DFT results

Task: estimate the rev-vdW-DF2 result for Ti(cyclo[CCHCHCHCH])(CH3)2Cp adsorbed on Si/Ti-terminated Ti5Si3(0001) (remark: this method missed its lab check; the program warned about an electronic state; an adsorbate's ring lies on the surface, and has nearly left its metal).
Answer: formation energy (against Ti(s), CH4(g) and H2(g)) 9.42 eV

Task: estimate the HSE06 (relaxed in HSE06) result for one N atom replacing one O atom in a-InGaZnO₄ (O site, host distances d(O–Ga) = 1.88, 1.96 Å, d(O–Zn) = 2.08 Å, d(O–In) = 2.28 Å, EF = E_CBM, μ = ½E(N₂) and ½E(O₂)) (remark: a learned potential made the glass; not checked against measurements, and a related check on crystals missed; one site in one model; includes a lasting rearrangement of the glass).
Answer: formation energy (charge +1) 5.19 eV

Task: estimate the r2SCAN+rVV10//rev-vdW-DF2 result for Zr(CH3C(CH2)CH3)F3 adsorbed on Al-terminated D023-ZrAl3(110) (remark: the same calculation in rev-vdW-DF2 missed its lab check).
Answer: formation energy (against Zr(s), CH4(g), HF(g) and H2(g)) -4.33 eV

Task: estimate the r2SCAN+rVV10//rev-vdW-DF2 result for Al(CH3)2 adsorbed on Al/Ir-terminated IrAl(110) precovered with 7.8 Cl per nm² (1.02 nm² cell) (remark: the same calculation in rev-vdW-DF2 missed its lab check on clean surfaces).
Answer: formation energy (against Al(s), CH4(g) and H2(g)) -0.30 eV

Q: What does HISS give for interstitial O near the SiO₂/Si(110) interface (0.3 Å into the amorphous SiO2 from interface 1, bonded to 2 Si at charge 0, Fermi level at the VBM of Si, against O2 molecules) (remark: one site in one model; the defect moves or rebonds away from this site; not checked against measurements)?
A: The formation energy (charge 0) is -3.67 eV.

Q: What does RPBE//rev-vdW-DF2 give for Ir(cyclo[CCHCHCHCH])(cod) adsorbed on Ir(100) (cod: 1,5-cyclooctadiene) (remark: the same calculation in rev-vdW-DF2 missed its lab check; an adsorbate's ring lies on the surface, and has nearly left its metal)?
A: The formation energy (against Ir(s), CH4(g) and H2(g)) is 13.95 eV.

Q: What does DFT-HSE06 give for C on Si's site near the interface of nitrided SiO2 on the polar faces of 4H-SiC (0.9 Å into the amorphous SiO2 from interface 2, the C face, (000-1), of 4H-SiC against nitrided SiO2, at a site bonded to 1 C + 3 O, Fermi level at the VBM of 4H-SiC, against graphite and Si) (remark: one site in one model; includes a wider rearrangement of the stack; not converged with the cell's size; not checked against measurements)?
A: The formation energy (charge +2) is 5.31 eV.

Task: estimate the rev-vdW-DF2 result for BH2 adsorbed on Mo(321) precovered with 10.8 F per nm² (1.11 nm² cell) (remark: this method missed its lab check on clean surfaces).
Answer: formation energy (against BH3(g) and H2(g)) -1.43 eV and change in adsorption energy from the clean surface (positive if weaker) 1.32 eV

Task: estimate the DFT-HSE06 result for V_O near the interface of orthorhombic Hf₀.₅Zr₀.₅O₂ with its (100) face on amorphous Al₂O₃ (5.8 Å into the orthorhombic Hf0.5Zr0.5O2 from interface 2, at a site bonded to 2 Hf + 1 Zr, Fermi level at the VBM of orthorhombic Hf0.5Zr0.5O2, against O2 molecules) (remark: one site in one model; not checked against measurements).
Answer: formation energy (charge +2) -1.37 eV, formation energy (charge +1) 2.36 eV and formation energy (charge 0) 6.49 eV

Q: What does DFT-HSE06 give for interstitial O near the Al₂O₃/Ga-terminated GaAs(001) interface (8.1 Å into the GaAs from interface 2, the lower cation-terminated (001) face of GaAs against Al2O3, bonded to 1 As + 1 Ga at charge 0, bonded to 4 Ga at charge -2, Fermi level at the VBM of GaAs, against O2 molecules) (remark: one site in one model; not checked against measurements)?
A: The formation energy (charge 0) is -0.79 eV, the formation energy (charge -1) is 1.43 eV and the formation energy (charge -2) is 1.64 eV.

Q: What does DFT-r2SCAN give for In on Al's site near the interface of Al2O3 on As-terminated In0.5Ga0.5As(001) (0.2 Å into the amorphous Al2O3 from interface 1, the upper As-terminated (001) face of In0.5Ga0.5As against Al2O3, at a site bonded to 1 As + 4 O, Fermi level at the VBM of In0.5Ga0.5As, against tetragonal In and fcc Al) (remark: one site in one model; includes a wider rearrangement of the stack; not converged with the cell's size; not checked against measurements)?
A: The formation energy (charge 0) is 2.67 eV, the formation energy (charge -1) is 2.92 eV and the formation energy (charge -2) is 3.39 eV.

Q: What does RPBE//rev-vdW-DF2 give for atomic Rh adsorbed on Al/Rh-terminated RhAl(110) precovered with 11.9 Al per nm² (supercell area of 1.01 nm²) (remark: the same calculation in rev-vdW-DF2 missed its lab check on clean surfaces)?
A: The formation energy (against Rh(s)) is -2.31 eV and the change in adsorption energy from the clean surface (positive if weaker) is -3.07 eV.

Task: estimate the DFT-r2SCAN result for H_i defect in amorphous In-Nb oxide, cation ratio In:Nb = 5:1 (site mean, EF set to the CBM, μ = ½E(H₂)) (remark: a learned potential made the glass; not checked against measurements; single trapped electrons weren't searched, and may be lower in hybrids; some of its traps are shallow in r2SCAN, and may ionise in a larger cell).
Answer: formation energy (charge -1) 0.55 eV

Q: What does HISS give for V_O near the interface of orthorhombic HfO₂ with its (100) face on amorphous SiO₂ (4.4 Å into the amorphous SiO2 from interface 1, at a site bonded to 2 Si, Fermi level at the VBM of orthorhombic HfO2, against O2 molecules) (remark: one site in one model; not checked against measurements)?
A: The formation energy (charge +1) is 1.40 eV and the formation energy (charge 0) is 6.39 eV.

Task: estimate the RPBE on r2SCAN geometries result for Vac_{Si}⁰ in niobium disilicide in No. 180 (remark: not checked against measurements).
Answer: formation energy (against bulk Si) 2.29 eV

Task: estimate the r2SCAN+rVV10//rev-vdW-DF2 result for SiHI₂(ads) on (Ni,Si)-terminated NiSi(111) with CO(ads) already present at 8.6 nm⁻² (supercell area of 1.16 nm²) (remark: the same calculation in rev-vdW-DF2 missed its lab check on clean surfaces; the layer rearranges into a higher form than its reference, and a lower one may exist).
Answer: formation energy (against HI(g), SiH4(g) and H2(g)) -0.97 eV

Task: estimate the DFT-r2SCAN result for V_O defect in the interface region of Al₂O₃ on Ge(001) (0.4 Å into the amorphous Al2O3 from interface 1, the upper (001) face of Ge against Al2O3, at a site bonded to 1 Al + 2 Ge, Fermi level at the VBM of Ge, against O2 molecules) (remark: one site in one model; includes a wider rearrangement of the stack; the carrier is trapped on other atoms nearby; its rebonding leaves an atom further out short of a bond; not checked against measurements).
Answer: formation energy (charge -1) 4.07 eV and formation energy (charge -2) 4.47 eV

Q: What does DFT-HSE06 give for Sn_Ga defect near the interface between amorphous HfO₂ and the amorphous InGaZnO₄ beneath it (6.2 Å into the amorphous InGaZnO4 from interface 1, at a site bonded to 4 O, Fermi level at the VBM of amorphous InGaZnO4, against grey Sn and α-Ga) (remark: one site in one model; a hybrid's energy for a metal is a doubtful reference; not checked against measurements)?
A: The formation energy (charge +1) is -1.01 eV.

Q: What does r2SCAN+rVV10//rev-vdW-DF2 give for Cu(cyclo[CH2CH2CHCHCH2CHCHCH]) adsorbed on Al/Cu-terminated θ-CuAl2(101) (remark: the same calculation in rev-vdW-DF2 missed its lab check)?
A: The formation energy (against Cu(s), CH4(g) and H2(g)) is 8.65 eV.

Task: estimate the DFT-r2SCAN result for interstitial Na near the Si₄O₅N₂/Si(001) interface (1.4 Å into the amorphous Si4O5N2 from interface 2, bonded to 6 O at charge +1, Fermi level at the VBM of Si, against bcc Na) (remark: one site in one model; not checked against measurements).
Answer: formation energy (charge +1) -0.81 eV

Task: estimate the DFT-r2SCAN result for interstitial-type O defect near the boundary of non-crystalline Al₂O₃ on non-crystalline InGaZn₄O₇ (a-Al₂O₃, 0.1 Å from interface 1, 2 O (q = +2) or 2 Al + 3 Zn (q = -2) neighbors, EF at a-InGaZn₄O₇ VBM, chemical potential from the O₂ molecule) (remark: one site in one model; not converged with the cell's size; its depth differs with its charge; not checked against measurements).
Answer: formation energy (charge +2) 0.89 eV

Q: What does DFT-HSE06 give for oxygen vacancy in amorphous In–Ga–O (In:Ga = 1:2) (O coordination 1 In + 2 Ga, mean of 11 sites, Fermi level at EC, versus ½O₂) (remark: a learned potential made the glass; not checked against measurements)?
A: The formation energy (charge +2) is 3.50 eV.

Q: What does rev-vdW-DF2 give for SiH₃(ads) on (Co,Si)-terminated CoSi(100) with CH₃(ads) already present at 6.8 nm⁻² (supercell area of 1.17 nm²) (remark: this method missed its lab check on clean surfaces)?
A: The formation energy (against SiH4(g) and H2(g)) is -0.63 eV and the change in adsorption energy from the clean surface (positive if weaker) is 0.58 eV.

Q: What does RPBE//rev-vdW-DF2 give for atomic H adsorbed on Ru/Si-terminated CsCl-type RuSi(110) precovered with 10.3 H per nm² (0.97 nm² cell) (remark: the same calculation in rev-vdW-DF2 missed its lab check on clean surfaces; an adsorbed state may be short-lived)?
A: The formation energy (against H2(g)) is 0.03 eV and the change in adsorption energy from the clean surface (positive if weaker) is 0.12 eV.